First-principles data

The etch step (*N)2(*NH)SiF + FNO(g) → (*N)2SiF2 + *NH(NO) (FNO breaking the Si-N back bond (to *NH)) on Si3N4(0001) (β phase) covered by NH2 at 6.0 per nm² and NH at 6.0 per nm² (1.50 nm² surface cell) was studied in rev-vdW-DF2//r2SCAN+rVV10 (remark: r2SCAN+rVV10 missed its lab check on barriers; a lower path may exist), where its reaction barrier with respect to the adsorbed reactant equals 1.49 eV, its ΔETS (relative to the separated reactants) equals 1.19 eV, its reverse barrier equals 0.30 eV and its Ea,overall (largest rise from any state to a later one) equals 1.49 eV.
Within LAK on r2SCAN geometries, a Ga atom (neighbours O at 1.86, 1.87 and 1.88 Å; H at 1.56 Å; nearest metal In at 3.07 Å; 1.56 Å from the defect) at an O vacancy holding two H (charge 0; as two H on metals; the missing O was bonded to 2 In and 2 Ga; nearest metals Ga at 1.7 Å, Ga at 2.2 Å, In at 2.4 Å, In at 2.4 Å and Zn at 3.6 Å) in In-Ga-Zn oxide (amorphous, 4:2:3 metal atomic ratio) (remark: such values missed their lab check; a learned potential made the glass; the sign means little, as η is near 1) is found to have a ⁷¹Ga C_Q of -19.1 MHz and an asymmetry parameter η of the electric field gradient tensor of 0.97.
An O atom (in a molecule with no bond to the surface; bonded to C; accepting 3 H bonds from O) of intact adsorbed hexafluoroacetylacetone (enol) on hydroxylated α-Al2O3(0001) slab carrying 15.3 bridging OH groups per square nanometer of surface (adsorbed at a surface density of 0.73 × 10¹⁴ per cm²) was studied in r2SCAN on r2SCAN+rVV10 geometries (remark: at best metastable, as a reacted form is lower; less sure, as electrons probably drifted into a level that the hole pulls down; a charge-transfer final state, so the main line may lie higher), where its Q_Bader of O (final state, incl. core-hole charge) equals -0.71 e and its adsorbate's uptake of Bader electrons in response to core ionisation (overstates the charge transfer) equals 0.41.
Within HSE06-D3//r2SCAN+rVV10, F2 adsorbed on α-quartz SiO2(0001) with 9.7 geminal silanols per nm² (coverage 0.70 per nm², intact) (remark: the same calculation in r2SCAN+rVV10 missed its lab check; at best metastable, as a reacted form is lower in r2SCAN+rVV10) is found to have an adsorption energy, defined as E(adsorbate/surface) − E(surface) − E(free adsorbate) of -0.03 eV.
Within DFT (r2SCAN), an Sc atom inserted into amorphous SiO2 (midgap Fermi level) (remark: not checked against measurements; a learned potential made the glass) is found to have an energetically favored charge state of 1 e.
The reaction Si-N + NH3 → Si-NH2 + H-N of one molecule with one Si-N bond in silicon-rich amorphous SiN:H network in which H makes up 13% of the atoms (Si52N56H16 cell) (at one 1.78 Å bond picked as typical, with the attacked Si bonded to 3 N and 1 Si, and the leaving N to 3 Si at angles of 116° and 122° to the bond) was studied in r2SCAN+rVV10 (remark: the glass is a bond-switching model; the attacked bond doesn't fully break), where its calculated HOMO–LUMO gap of the transition-state cell at Γ equals 2.63 eV and its calculated zone-center band gap of the reacted supercell equals 2.55 eV.
Within ωB97M-V/C-PCM//B3LYP-D4, the bond-cleaving attack of HF, accompanied by HCl, on the Si–N bond of the Si3N4 cluster model SiF3-NHSiH3 in water (with 3 extra water molecules treated explicitly, 1 mol L⁻¹ preassembled etchant, via an associative pathway) (remark: this method missed its lab check; in ωB97M-V/SMD it lies below a neighboring minimum, so is no barrier from that side) is found to have a Gibbs free energy of the second transition state (H transfer) relative to the separated reactants at 25 °C of 26.6 kJ/mol.
Within ωB97M-V//ωB97X-D3(BJ), the gas-phase dissociation AsH(NHMe)2⁺ → As(NHMe)2⁺ + H (remark: not checked against measurements) is found to have a reaction energy for dissociation at 0 K of 0.89 eV.
Within RPBE + transition-state theory with r2SCAN vibrations, V_Ni-V_Si divacancy in NiSi in Pnma, No. 62 (remark: the same calculation in r2SCAN missed its lab check on diffusion in compounds) is found to have a log10 of the defect diffusion coefficient along the a axis in cm²/s at 300 °C of -9.8.
The removal of one surface atom as AlF3(g) on initially clean Al(100) after adsorption of 25.1 F atoms per nm² (1.27 nm² surface cell) was studied in r2SCAN+rVV10 (remark: not checked against measurements; a rebuilt layer, which a real surface needn't reach; an upper bound), where its E_rem, lowest value among the sites found, any ligands sourced from the surface equals 5.41 eV.
a bilayer of α-In2Se3 (fourfold side up) on α-In2Se3 (fourfold side down) in AbBcA BcAaB stacking (stacking listed bottom to top, anions in uppercase) was studied in rev-vdW-DF2 (remark: not checked against measurements; sensitive to the choice of valence shells), where its interlayer distance between facing atomic planes equals 2.825 Å.
the isolated neutral Li–In diatomic system (lowest state found, referenced to the free atoms) was studied in scalar-relativistic PBE0 (remark: not checked against measurements), where its pair interaction energy at an interatomic distance of 2.4 Å equals -0.553 eV.